Simulation summary

According to r²SCAN+rVV10, (H₃O)₂(NO₂)(NO₃)₃ in P1 has a net magnetic moment μ of 0.00 Bohr magnetons per atom. According to r²SCAN, TiBeGe in P6₃/mmc has a heat of formation of -0.46 eV/atom. At the r²SCAN+rVV10 level, the ordered Cs₀.₅Rb₀.₅CO₂(021) surface in P2₁/c shows a surface energy σ of 0.32 J/m2. At the the study of a defect (r²SCAN+rVV10, against HSE06's band edges) level, H in an interstitial position (Hᵢ) in ordered BeSn₀.₅Si₀.₅Sb₀.₅As₁.₅ in P222₁ shows a mid-gap defect formation energy in the most favourable chemical-potential limit of 1.67 eV. According to HSE, PbGe₇O₁₆ in P1 (spin-paired calculation) has a heat of formation of -1.52 eV/atom. At the the study of doping limits (r²SCAN, against HSE06's band edges) level, NdZnAsO in R-3m shows a CBM energy minus n-type Fermi-level pinning energy of 0.73 eV and a p-type doping limit above the VBM of -0.94 eV. According to r²SCAN+rVV10, iridium trifluoride in Im-3 has a crystal density of 8.06 g/cm^3, an E_hull (compound itself excluded from the hull) of 55 meV atom⁻¹ and an atomisation energy per atom of 4.05 eV/atom. According to band alignment in G0W0 (on r²SCAN's bands), the Cd₄(SH)S₃Cl(001) surface in P2₁/m has a G0W0 ionization potential of 7.25 eV and a G0W0 electron affinity of the most stable surface of 4.30 eV. At the r²SCAN level, Y₇Ga₁₆Pb in P6/mmm shows an incompressibility of 77 GPa. At the r²SCAN level, the (110) surface of Pt3Al7 in Im-3m shows a surface energy σ of 1.37 J/m2. According to r²SCAN+rVV10, C₄H₂B₃N₃ in R3m has a volume of 7.5 Å³/atom. According to the study of a defect (r²SCAN, against HSE06's band edges), H in an interstitial position (Hᵢ) in orthorhombic barium disilicide has a mid-gap defect formation energy in the most favourable chemical-potential limit of 1.06 eV. At the r²SCAN level, Zr₃HgPbB₄Bi in P3m1 shows a volume of 17.3 Å³/atom. According to r²SCAN, ordered NbSiAs₀.₅P₀.₅ in Pmma has a net magnetic moment μ of 0.00 Bohr magnetons per atom. At the r²SCAN level, Mg₂Sc₂O₅ in Pbam shows a volume of 10.3 Å³/atom. According to RPBE, the Pd₁₂Cu₃Sb₄(0001) surface in P6₃/m (slab: large) has a H adsorption energy (RPBE) of -0.26 eV, a S adsorption energy (RPBE) of -0.89 eV and a ΔE_H* − ΔE_S* (RPBE) of 0.62 eV. At the r²SCAN level, Ag₂CuAsS₄ in Pmn2₁ shows a modulus of elasticity in shear of 19 GPa and an elastic modulus (E) of 53 GPa. At the r²SCAN+rVV10 level, K₆YZr₄Se₁₀ in R3m shows a calculated electronic band gap of 0.00 eV. At the G0W0 with spin-orbit coupling level, magnesium orthostannate in Pbam shows a calculated electronic band gap of 5.71 eV. According to r²SCAN+rVV10, cubic perovskite cesium magnesium fluoride has a volume of 14.5 Å³/atom. According to HSE, NdPaO₄ in I4₁/amd (remark: 4f levels left out) has a calculated electronic band gap of 4.40 eV. According to r²SCAN, Gd₂YMg₂Si₃O₁₁N in I-4 has an elastic modulus (E) of 236 GPa. At the HSE level, MgPH in P4/nmm shows a calculated direct gap Eg^dir of 1.77 eV. At the r²SCAN+rVV10 level, K₂GeSe₃ in P2₁/c shows a stabilisation energy of the self-trapped hole relative to the delocalised hole of 0.28 eV and a depth of the in-gap state of the self-trapped hole of 1.10 eV.